Cl–Ru pair (neutral atoms, isolated), lowest electronic state found, relative to the separate atoms | scalar-relativistic PBE0 (remark: not checked against measurements) | pair interaction energy at an interatomic distance of 2 Å: -3.081 eV
an isolated pair of neutral He and Pd atoms, lowest electronic state found, relative to the separate atoms | scalar-relativistic CCSD(T) (remark: not checked against measurements) | pair interaction energy at an interatomic distance of 0.7 Å: 65.07 eV | pair interaction energy at an interatomic distance of 0.8 Å: 38.91 eV | pair interaction energy at an interatomic distance of 0.9 Å: 23.51 eV | pair interaction energy at an interatomic distance of 1 Å: 14.14 eV | pair interaction energy at an interatomic distance of 1.1 Å: 8.393 eV | pair interaction energy at an interatomic distance of 1.2 Å: 4.885 eV
H–Te pair (neutral atoms, isolated), lowest electronic state found, relative to the separate atoms | scalar-relativistic LDA (remark: not checked against measurements) | pair interaction energy at an interatomic distance of 0.05 Å: 9689.0 eV | pair interaction energy at an interatomic distance of 0.07 Å: 6046.2 eV | pair interaction energy at an interatomic distance of 0.1 Å: 3508.7 eV | pair interaction energy at an interatomic distance of 0.125 Å: 2426.7 eV | pair interaction energy at an interatomic distance of 0.15 Å: 1771.8 eV | pair interaction energy at an interatomic distance of 0.2 Å: 1057.9 eV
Ga–Xe pair (neutral atoms, isolated), lowest electronic state found, relative to the separate atoms | scalar-relativistic r²SCAN (remark: not checked against measurements) | pair interaction energy at an interatomic distance of 0.7 Å: 801.4 eV | pair interaction energy at an interatomic distance of 0.8 Å: 487.8 eV | pair interaction energy at an interatomic distance of 0.9 Å: 299.6 eV | pair interaction energy at an interatomic distance of 1 Å: 189.2 eV | pair interaction energy at an interatomic distance of 1.1 Å: 123.7 eV | pair interaction energy at an interatomic distance of 1.2 Å: 83.36 eV
He–Hf pair (neutral atoms, isolated), lowest electronic state found, relative to the separate atoms | scalar-relativistic PBE0 (remark: not checked against measurements; lacks spin-orbit coupling, which matters here) | pair interaction energy at an interatomic distance of 0.6 Å: 138.4 eV | pair interaction energy at an interatomic distance of 0.7 Å: 82.81 eV | pair interaction energy at an interatomic distance of 0.8 Å: 51.91 eV | pair interaction energy at an interatomic distance of 0.9 Å: 33.40 eV | pair interaction energy at an interatomic distance of 1 Å: 21.66 eV | pair interaction energy at an interatomic distance of 1.1 Å: 14.01 eV
an isolated pair of neutral Cr and Re atoms, lowest electronic state found, relative to the separate atoms | scalar-relativistic Hartree-Fock (remark: not checked against measurements; lacks spin-orbit coupling, which matters here) | pair interaction energy at an interatomic distance of 1.6 Å: 10.69 eV | pair interaction energy at an interatomic distance of 1.8 Å: 5.594 eV | pair interaction energy at an interatomic distance of 2 Å: 3.040 eV
Be–Sr pair (neutral atoms, isolated), lowest electronic state found, relative to the separate atoms | scalar-relativistic ωB97M-V (remark: not checked against measurements) | pair interaction energy at an interatomic distance of 2.4 Å: 1.456 eV | pair interaction energy at an interatomic distance of 2.6 Å: 0.900 eV | pair interaction energy at an interatomic distance of 2.8 Å: 0.458 eV | pair interaction energy at an interatomic distance of 3 Å: 0.202 eV
Ne–Mg pair (neutral atoms, isolated), lowest electronic state found, relative to the separate atoms | scalar-relativistic r²SCAN (remark: not checked against measurements) | pair interaction energy at an interatomic distance of 0.8 Å: 90.28 eV | pair interaction energy at an interatomic distance of 0.9 Å: 54.59 eV | pair interaction energy at an interatomic distance of 1 Å: 32.79 eV | pair interaction energy at an interatomic distance of 1.1 Å: 19.86 eV | pair interaction energy at an interatomic distance of 1.2 Å: 12.20 eV | pair interaction energy at an interatomic distance of 1.3 Å: 7.645 eV
an isolated pair of neutral B and Cr atoms, lowest electronic state found, relative to the separate atoms | scalar-relativistic Hartree-Fock (remark: not checked against measurements) | pair interaction energy at an interatomic distance of 1.4 Å: 4.904 eV | pair interaction energy at an interatomic distance of 1.5 Å: 3.419 eV | pair interaction energy at an interatomic distance of 1.6 Å: 2.318 eV
O–Re pair (neutral atoms, isolated), lowest electronic state found, relative to the separate atoms | scalar-relativistic r²SCAN (remark: not checked against measurements; lacks spin-orbit coupling, which matters here) | pair interaction energy at an interatomic distance of 0.8 Å: 145.1 eV | pair interaction energy at an interatomic distance of 0.9 Å: 80.72 eV | pair interaction energy at an interatomic distance of 1 Å: 44.22 eV | pair interaction energy at an interatomic distance of 1.1 Å: 22.24 eV | pair interaction energy at an interatomic distance of 1.2 Å: 9.124 eV | pair interaction energy at an interatomic distance of 1.3 Å: 1.466 eV
B–Te pair (neutral atoms, isolated), lowest electronic state found, relative to the separate atoms | scalar-relativistic ωB97M-V (remark: not checked against measurements) | pair interaction energy at an interatomic distance of 1 Å: 53.07 eV | pair interaction energy at an interatomic distance of 1.1 Å: 34.14 eV | pair interaction energy at an interatomic distance of 1.2 Å: 20.99 eV | pair interaction energy at an interatomic distance of 1.3 Å: 11.85 eV | pair interaction energy at an interatomic distance of 1.4 Å: 5.645 eV | pair interaction energy at an interatomic distance of 1.5 Å: 1.560 eV
Sc–Tc pair (neutral atoms, isolated), lowest electronic state found, relative to the separate atoms | scalar-relativistic MP2 (remark: not checked against measurements) | pair interaction energy at an interatomic distance of 0.4 Å: 2947.0 eV | pair interaction energy at an interatomic distance of 0.45 Å: 2115.5 eV | pair interaction energy at an interatomic distance of 0.5 Å: 1556.7 eV | pair interaction energy at an interatomic distance of 0.6 Å: 890.1 eV | pair interaction energy at an interatomic distance of 0.7 Å: 522.7 eV | pair interaction energy at an interatomic distance of 0.8 Å: 299.2 eV
Sc–Ta pair (neutral atoms, isolated), lowest electronic state found, relative to the separate atoms | scalar-relativistic Hartree-Fock (remark: not checked against measurements; lacks spin-orbit coupling, which matters here) | pair interaction energy at an interatomic distance of 1.6 Å: 11.26 eV | pair interaction energy at an interatomic distance of 1.8 Å: 5.371 eV | pair interaction energy at an interatomic distance of 2 Å: 2.916 eV | pair interaction energy at an interatomic distance of 2.2 Å: 1.450 eV
Ba–Bi pair (neutral atoms, isolated), lowest electronic state found, relative to the separate atoms | scalar-relativistic r²SCAN (remark: not checked against measurements; lacks spin-orbit coupling, which matters here) | pair interaction energy at an interatomic distance of 1.2 Å: 180.2 eV | pair interaction energy at an interatomic distance of 1.3 Å: 124.6 eV | pair interaction energy at an interatomic distance of 1.4 Å: 87.31 eV | pair interaction energy at an interatomic distance of 1.5 Å: 61.59 eV | pair interaction energy at an interatomic distance of 1.6 Å: 43.43 eV | pair interaction energy at an interatomic distance of 1.8 Å: 21.13 eV
He–Al pair (neutral atoms, isolated), lowest electronic state found, relative to the separate atoms | scalar-relativistic LDA (remark: not checked against measurements) | pair interaction energy at an interatomic distance of 0.6 Å: 65.32 eV | pair interaction energy at an interatomic distance of 0.7 Å: 40.12 eV | pair interaction energy at an interatomic distance of 0.8 Å: 24.78 eV | pair interaction energy at an interatomic distance of 0.9 Å: 15.47 eV | pair interaction energy at an interatomic distance of 1 Å: 9.798 eV | pair interaction energy at an interatomic distance of 1.1 Å: 6.328 eV
isolated neutral Pt–Pt diatomic system, lowest electronic state found, relative to the separate atoms | scalar-relativistic r²SCAN (remark: not checked against measurements; lacks spin-orbit coupling, which matters here) | pair interaction energy at an interatomic distance of 2 Å: -2.037 eV | pair interaction energy at an interatomic distance of 2.2 Å: -3.540 eV